{"compound": "α-Al2O3", "space_group": "R-3c", "system": "C on Al's site next to C on O's site, charge -3, C1 symmetry, local vibrational mode: the only one, mainly a stretch of C-C", "method": "r²SCAN", "remark": "its lab check passed, but had no case like this", "harmonic vibrational frequency shift on substituting ¹³C for both ¹²C atoms of the defect [1/cm]": -75.7}
{"compound": "freestanding (110)-oriented HfO2 thin film 8 cation layers thick, cut from the ferroelectric orthorhombic Pca2_1 phase", "system": "polar axis c, with 3 HF taken up on each face per 36 Å² cell", "method": "r²SCAN+rVV10", "remark": "not checked against measurements", "d_1,2 (cation layers numbered from the surface, mean of both surfaces) [Å]": 1.613, "d_2,3 (cation layers numbered from the surface, mean of both surfaces) [Å]": 2.016, "d_3,4 (cation layers numbered from the surface, mean of both surfaces) [Å]": 1.602, "d_4,5 (cation layers numbered from the surface, mean of both surfaces) [Å]": 2.026}
{"compound": "surface reaction AlH(CH3)2I* + TiI3* → Ti(CH3)I3* + AlH(CH3)I* on the Al-terminated γ-TiAl(110) surface", "method": "optB88-vdW//rev-vdW-DF2", "remark": "this method puts whole depositions too far uphill; an adsorbate has partly split", "ΔE_rxn (species adsorbed separately) [eV]": -0.27}
{"compound": "clean RuAl(110) with adsorbed SiH3", "system": "coverage 1.00 per nm², intact", "method": "r²SCAN+rVV10", "remark": "partly dissociated, with a bond stretched by over 18%; at best metastable, as a reacted form is lower in r2SCAN+rVV10", "shortest bond length between an Si atom of the adsorbate and an Ru atom of the surface [Å]": 2.58, "shortest bond length between an Si atom of the adsorbate and an Al atom of the surface [Å]": 2.60, "shortest bond length between an H atom of the adsorbate and an Ru atom of the surface [Å]": 1.69, "maximum adsorption-induced Si–H bond length change [Å]": 0.275}
{"compound": "amorphous InGaZnO4 of low density (4.75 g/cm³)", "system": "O atom (bonded to 1 In and 2 Ga; 2.98 Å from the defect) at an O vacancy holding one H (charge +1; as H on metal; the missing O was bonded to 2 In and 1 Ga; nearest metals Ga at 1.9 Å, In at 2.4 Å, In at 2.9 Å, Zn at 3.3 Å and Zn at 4.0 Å)", "method": "r²SCAN", "remark": "such values missed their lab check; a learned potential made the glass", "¹⁷O NMR quadrupolar coupling parameter C_Q [MHz]": 4.81, "electric field gradient asymmetry parameter": 0.19}
{"compound": "polar orthorhombic (Pca21) Hf0.5Zr0.5O2", "system": "clamped to the polar phase's (001) plane at +3% biaxial strain, in its own lowest orientation, one quasi-random Hf16Zr16O64 cell", "method": "HSE06 on r²SCAN+rVV10 geometries", "remark": "not checked against measurements", "ΔE vs. polar Pca21 film [meV per formula unit]": -21.2}
{"compound": "a-SiO2", "system": "reaction Si-O + NH3 → Si-NH2 + H-O of one molecule with one Si-O bond, at one 1.61 Å bond picked as typical, with the attacked Si bonded to 4 O, and the leaving O to 2 Si at an angle of 158° to the bond", "method": "r²SCAN on r²SCAN+rVV10 geometries", "remark": "not checked against measurements; a learned potential made the glass; other bonds change too", "insertion energy of the intact molecule from the gas phase to a site beside the bond in the empty glass [eV]": -0.41}
{"compound": "amorphous GaZnO_x (Ga/Zn = 1/2)", "system": "O atom (of a hydroxyl; neighbours Ga at 1.88 Å (which has 4 O), Zn at 1.99 Å (4 O); H at 0.989 Å; 0.99 Å from the defect) at interstitial H (charge +1; as a hydroxyl; nearest metals Ga at 2.4 Å, Zn at 2.4 Å, Zn at 2.4 Å, Zn at 2.7 Å and Zn at 2.9 Å)", "method": "HSE06 on r²SCAN geometries", "remark": "such values missed their lab check; a learned potential made the glass; includes a lasting rearrangement of the glass; the sign means little, as η is near 1", "¹⁷O NMR quadrupolar coupling parameter C_Q [MHz]": 5.74, "electric field gradient asymmetry parameter": 0.76}
{"compound": "HfO2:Sr (Pca2₁, 3.12% cation-site substitution, 1.56% of O sites vacant for charge balance)", "system": "(001) film at -3% biaxial strain, one quasi-random Hf31SrO63 cell, uniform polarization reversal with oxygen crossing the cation planes, through Pbcm", "method": "DFT-LDA", "remark": "not checked against measurements", "energy barrier for polarization reversal [meV per formula unit]": 122.7, "energy of the switched state relative to the initial state, with the dopant sites unchanged [meV per formula unit]": -0.2, "spontaneous polarisation along c, taken as half the switched charge [μC/cm2]": 64.8}
{"compound": "trifluoroacetylacetone (enol) adsorbed on bare Mo(110)", "system": "coverage 0.89 per nm², intact", "method": "r²SCAN+rVV10", "shortest bond length between an O atom of the adsorbate and an Mo atom of the surface [Å]": 2.10, "shortest bond length between an C atom of the adsorbate and an Mo atom of the surface [Å]": 2.16, "maximum adsorption-induced C–O bond length change [Å]": 0.162, "largest change in d(C–C) from the free to the adsorbed molecule [Å]": 0.108, "maximum adsorption-induced O–H bond length change [Å]": -0.057}
{"compound": "gas-phase reaction SnCl3(NHMe) → SnCl3 + NHMe", "method": "a collision-limit estimate on ωB97M(2)//PBE0-D3(BJ)", "remark": "not checked against measurements", "log10 k∞ (s⁻¹), upper bound, 200 °C": -12.0, "log10 k∞ (s⁻¹), upper bound, 300 °C": -6.6, "log10 k∞ (s⁻¹), upper bound, 400 °C": -2.9}
{"compound": "amorphous In-Zn oxide (In:Zn = 5:1)", "system": "O atom (bonded to 3 In and 1 Zn; 3.88 Å from the defect) at an O vacancy (charge +2; the missing O was bonded to 4 In and 1 Zn; nearest metals Zn at 2.2 Å, In at 2.5 Å, In at 2.6 Å, In at 2.7 Å and In at 2.8 Å)", "method": "r²SCAN", "remark": "such values missed their lab check; a learned potential made the glass", "¹⁷O NMR quadrupolar coupling parameter C_Q [MHz]": -1.82, "electric field gradient asymmetry parameter": 0.51}
{"compound": "gaseous Si(OH)(OtBu)2", "system": "name: bis(tert-butoxo)(hydroxo)silicon", "method": "ωB97X-D3(BJ)", "shortest center-to-ligand Si-O distance [Å]": 1.638, "maximum Si–O distance (central atom to ligand) [Å]": 1.657, "smallest oxygen–silicon–oxygen angle [deg]": 108, "maximum O-Si-O angle [deg]": 109}
{"compound": "an isolated pair of neutral Cl and Ge atoms", "system": "lowest electronic state found, head-on collision, by centre-of-mass energy", "method": "scalar-relativistic CCSD(T)", "remark": "not checked against measurements", "turning-point distance for a collision energy of 1000 eV [Å]": 0.512}
{"compound": "amorphous In-Ga oxide (In:Ga = 1:2)", "system": "O atom (bonded to 3 In and 1 Ga; 3.35 Å from the defect) at an O vacancy (charge +2; the missing O was bonded to 2 In and 2 Ga; nearest metals In at 2.1 Å, Ga at 2.4 Å, Ga at 2.5 Å, In at 2.5 Å and Ga at 3.6 Å)", "method": "HSE06 on r²SCAN geometries", "remark": "such values missed their lab check; a learned potential made the glass; the sign means little, as η is near 1", "¹⁷O NMR quadrupolar coupling parameter C_Q [MHz]": 1.90}
{"compound": "NH2* + O* → NH* + OH* step on the (10-15) surface of Ru", "method": "harmonic transition-state theory on optB88-vdW//rev-vdW-DF2", "remark": "the same calculation in rev-vdW-DF2 missed its lab check on barriers", "log10(kf/s⁻¹) at 200 °C, per site at unit coverages": -2.0, "log10(kf/s⁻¹) at 300 °C, per site at unit coverages": 0.5, "log10(kf/s⁻¹) at 400 °C, per site at unit coverages": 2.3, "log10 kb (s⁻¹ per site, unit coverages) at 300 °C": 3.6}
{"compound": "Mo on an outer site of N in free-standing monolayer MoSi2N4", "method": "HSE", "remark": "such values missed their lab check", "E(1−/0) - E_VBM [eV]": 2.31, "E_CBM - E(1−/0) [eV]": -0.03, "vacuum-aligned ε(0/-1) [eV]": -3.48}
{"compound": "Ga(NMe2)3 adsorbed on bare β-Ga2O3(010)", "system": "coverage 0.73 per nm², reacted: split into GaC4H12N2 (on Ga and O) and C2H6N (on Ga), 1 Ga-N bond opened", "method": "HSE06-D3//r²SCAN+rVV10", "remark": "not checked against measurements; counts from the monomer, though the vapour can be largely dimers; the surface is metastable, as it has a lower form; other products may be lower", "adsorption energy with surface reaction, referenced to the gas-phase molecule (exothermic negative) [eV]": -5.07}
{"compound": "non-crystalline In–Ga–Zn oxide with [In]:[Ga]:[Zn] = 5:1:6", "system": "O atom (bonded to 4 In at 2.14 to 2.30 Å), defect-free, quenched sample 3", "method": "r²SCAN", "remark": "such values missed their lab check; a learned potential made the glass", "¹⁷O NMR quadrupolar coupling parameter C_Q [MHz]": 2.96, "electric field gradient asymmetry parameter": 0.32}
{"compound": "Cl-terminated Si(100)-(2×1) (one Cl per dimer atom)", "system": "O atom (bonded to 2 Si of the surface) of reacted H2O2 (split into H2O (with no bond to the surface) and O (on Si)), coverage 0.85 per nm²", "method": "PBEsol ΔSCF on r²SCAN+rVV10 geometries", "remark": "not checked against measurements; other products may be lower", "O 1s core-level shift (CLS) referenced to the O with H and O as bonded neighbors in isolated gas-phase H2O2 [eV]": -3.99}
{"compound": "amorphous Si3N4 surface with 4.3 NH2 nm⁻² and 4.3 NH nm⁻²", "system": "inhibitor layer of ethanol (bound by EtOH → C2H5O* + H*, opening a bond of the surface), 1.16 nm² cell", "method": "HSE06-D3(BJ)//r²SCAN+rVV10", "remark": "r2SCAN+rVV10 missed its lab check on layers' densities and losses; one more molecule would fit; one patch of a glass that a learned potential made; sensitive to the site; the slab has a lower form; this layer may not form", "saturation uptake per unit area, until sites run out or further molecules gain over 1.0 eV less than the first [molecules per nm²]": 1.7}
{"compound": "gas-phase electron-impact dissociative ionization e + Be(OH)2 → Be(OH)⁺ + OH + 2e", "method": "B2GP-PLYP-D3(BJ)//ωB97X-D3(BJ)", "remark": "not checked against measurements", "0 K thermochemical limit for the reaction [eV]": 14.08}
{"compound": "HfO2 in the monoclinic P21/c phase with cation-site fractions of 3.12% Al and 3.12% Gd and a compensating O-site vacancy fraction of 1.56%", "system": "stress-free, one quasi-random Hf30AlGdO63 cell", "method": "GGA-PBEsol", "remark": "not checked against measurements", "⟨ε∞⟩": 4.88}
{"compound": "heavily doped GaAs (F-43m) with 3.12% substitution of Ga by Si ([Si] = 6.9×10²⁰ cm⁻³)", "system": "periodic array of neutral dopants, at the undoped r2SCAN lattice, no spin-orbit coupling", "method": "HSE06 on r²SCAN geometries", "remark": "not checked against measurements", "shift of the lowest split CBM level upon doping [eV]": -0.136, "Bloch spectral weight of the lowest-lying level of the split CB edge [%]": 87, "shift of the second-lowest split CBM level upon doping [eV]": 0.235, "spectral weight of the first excited sublevel of the split conduction band minimum (CBM) [%]": 11}
{"compound": "insertion RuCl2(CO)3(g) + SiH2(g) → Ru(SiH2Cl)Cl(CO)3(g)", "method": "ωB97X-D3(BJ)", "entropy change of the reaction at 298 K and 1 bar [J/(mol K)]": -157.6, "change in zero-point energy on reaction [kJ/mol]": 17.2}
{"compound": "Σ5 (670)/(9-20)[001] asymmetric tilt grain boundary in fcc Cu", "method": "LAK + Landauer transport", "remark": "the same calculation in r2SCAN missed its lab check", "RA [fΩ m²]": 0.201, "mean electron reflectance with the (670) grain as the incident side [%]": 20.1, "mean electron reflectance with the (9-20) grain as the incident side [%]": 17.4, "area-normalised Landauer conductance, G/A [×10¹⁵ S/m²]": 0.9338}
{"compound": "bare Ge(100), with buckled dimers (p(2×2))", "system": "Si atom (in ClH2Si; bonded to 2 H and Cl, and to Ge of the surface) of reacted SiH2Cl2 (split into ClH2Si (on Ge) and Cl (on Ge)), coverage 0.78 per nm²", "method": "r²SCAN+rVV10", "remark": "other products may be lower", "interatomic distance between bonded Si and H atoms [Å]": 1.48, "interatomic distance between bonded Si and Cl atoms [Å]": 2.08, "adsorbate–substrate bond distance d(Si–Ge) [Å]": 2.37, "vertical position with respect to the top non-H surface atom prior to adsorption [Å]": 1.7}
{"compound": "orthorhombic LuPtAl", "space_group": "Pnma", "system": "r2SCAN structure, axes b < a < c", "method": "r²SCAN + spin-orbit coupling", "specific Sharvin conductance, (111) plane [×10¹⁵ S/m²]": 0.393}
{"compound": "the gas-phase dissociative ionization e⁻ + WO2(NEtMe)2 → WO2(NEtMe) + NEtMe⁺ (rearranged) + 2 e⁻", "method": "PBE0-D3(BJ)//ωB97X-D3(BJ)", "remark": "not checked against measurements", "0 K thermochemical limit for the reaction [eV]": 9.06}
{"compound": "gas-phase reaction SeH(OtBu) → SeH(OH) + Me2C=CH2", "method": "PBE0-D3(BJ)", "remark": "not checked against measurements", "ΔH^‡(298 K), single step [kJ/mol]": 207.6, "entropy change from reactants to transition state at 298 K and 1 bar, one step [J/(mol K)]": 15}
{"compound": "amorphous In2O3", "system": "O atom (bonded to 3 In; 3.75 Å from the defect) at interstitial H (charge -1; as H on metal; nearest metals In at 1.8 Å, In at 1.9 Å, In at 2.8 Å, In at 2.9 Å and In at 3.5 Å)", "method": "r²SCAN", "remark": "not checked against measurements; a learned potential made the glass; usually not the lowest form at this charge; without the cell's charged background, about 0.2 eV higher per unit of positive charge; with the core hole its sign may differ", "initial-state oxygen 1s core-electron binding energy minus its mean value in the film without defects [eV]": 0.14, "O 1s binding energy shift in the initial-state approximation, relative to the same atom without the defect [eV]": 0.09}
{"compound": "a-Zr2Al2O7", "system": "reaction Zr-O + H2O → Zr-OH + H-O of one molecule with one Zr-O bond, at one 2.28 Å bond picked as typical, with the attacked Zr bonded to 8 O, and the leaving O to 2 Al and 2 Zr at angles of 99°, 102° and 135° to the bond", "method": "PBE0-D3(BJ) on r²SCAN+rVV10 geometries", "remark": "the same calculation in r2SCAN+rVV10 missed its lab check on reaction energies; a learned potential made the glass; other bonds change too; the search is unsure in glasses with a metal; the attacked bond doesn't fully break", "ΔE_rxn (vs. free molecule + empty glass, negative = favourable) [eV]": 1.38}